Simulation summary

TaSiC2 (space group R3m), (11-20) surface, 6.4 Å film by PBEsol => specific surface energy 2.07 J m-2
MoRu (space group P-6m2), (11-20) surface, 8.2 Å film by PBEsol => average nearest-neighbor distance ⟨dNN⟩ 2.567 Å, slab thickness d between the centres of the outermost atoms 6.594 Å, shortest interatomic contact 2.530 Å
Nb2C, (10-10) film, about 8 Å thick, with W for the outermost Nb by PBEsol => E_vac − EF 4.14 eV
Ni₃Pd₂(100) slab (space group No. 12), 7.4 Å film by PBE => DOS within ~0.2 eV of EF 1.690 states/eV per atom, spin polarization ratio near the Fermi energy -80.72 %, maximum spin magnetic moment on a single atom 0.868 μ_B
orthorhombic nickel monosilicide(001) slab (space group No. 62), 11.0 Å film by RPBE => E_vac − EF 4.28 eV [experiment: NiSi (Pnma): work function = 4.84 eV]
ordered PtSe₁.₅Te₀.₅, neutral vacant Te site in a sheet, 24-atom cell by PBEsol (remark: doubtful) => E_vac − EF 4.88 eV
MoGe₂ (molybdenum digermanide), (001)-oriented slab, about 8 Å thick, with As for the outermost Ge by PBEsol => average nearest-neighbor distance ⟨dNN⟩ 2.683 Å, thickness t measured between outermost atomic centres 6.854 Å, distance from a substituent to the closest unsubstituted atom of the slab 2.701 Å
HfSSe, neutral Se-on-S antisite in a sheet, 36-atom cell by SCAN => valence band maximum below the vacuum level 6.10 eV
LiO₄I (space group No. 88) by r2SCAN+D4 (remark: doubtful) => hole effective mass mh* harmonically averaged over directions 3.443 m0
ordered Al₀.₂₅In₀.₇₅ (space group No. 139) by r2SCAN (remark: doubtful: the cell and its end members may not have kept one structure) => enthalpy of mixing ΔH_mix with respect to pure I4/mmm indium and I4/mmm aluminum 137.6 meV atom⁻¹
L10 NiPd (space group P4/mmm), (110) surface, 7.5 Å film by PBEsol => net magnetization 0.56 μB per atom
MnS (manganous sulfide) (space group No. 225), (110) slab, 5.1 Å film by LDA => specific surface energy 0.93 J m-2
HgCd₃S₃Se (space group No. 156) by PBEsol => enthalpy of formation -0.49 eV atom⁻¹
PbSnSe3 (space group R3m) by vdW-DF-cx => DOS within ~0.2 eV of EF 0.277 states/eV per atom
ordered Al₀.₅Ga₀.₅Sb (space group No. 115) by PBE0 (remark: doubtful: it includes the strain energy of another functional's geometry) => mixing energy relative to GaSb and AlSb in the F-43m structure 1.381 meV atom⁻¹
Ir₃V(100) slab (space group No. 139), 5.7 Å film by r2SCAN => E_vac − EF 5.05 eV
C (carbon) (space group No. 227), (111) slab, 4.1 Å film, hydrogen-capped by PBEsol => computed energy band gap 3.03 eV [experiment: bulk C (diamond, Fd-3m): band gap = 5.5 eV (bulk)]
CdSe (cadmium(II) selenide), (110)-oriented slab, about 8 Å thick, with S for the outermost Se by PBE => valence band maximum below the vacuum level 5.27 eV
Mo₂WS₆ (space group No. 8), Bi on the Mo site (site 2 of 2), 1 in 6 by mBJ (remark: doubtful: the moment doesn't fit the electron count, so bands are partly filled on this k-mesh) => total spin magnetic moment of the cell 0.800 μ_B, maximum spin magnetic moment on a single atom 0.147 μ_B
TaTiSi2 (space group Cmmm), (010) surface, 11.4 Å film by PBE => E_vac − EF 3.87 eV
Cd₃F₂Br₄ (space group No. 139) by PBE => cell length a 8.104 Å, unit-cell parameter c 8.592 Å, calculated density 4.090 g/cc, average nearest-neighbor distance ⟨dNN⟩ 2.446 Å, average distance between Br and its 3 nearest neighbours 2.809 Å
Al₃Cu₂ (space group No. 139), Si on the Al site (next to 8 Al and 4 Cu), 1 in 15 by PET-MAD-S 1.6 (machine-learned potential) => energy of substitution 0.57 eV
HZn₂AsO₅ (space group No. 2), Si on the As site, 1 in 4 by HSE06+D3(BJ) => computed largest gap near EF 3.934 eV, computed highest occupied to lowest unoccupied eigenvalue gap 0.548 eV, maximum spin magnetic moment on a single atom 0.344 μ_B
NiPtGe₂(100) slab (space group No. 31), 7.2 Å film by PBEsol => average nearest-neighbor distance ⟨dNN⟩ 2.381 Å, slab thickness d between the centres of the outermost atoms 5.630 Å, shortest interatomic contact 2.304 Å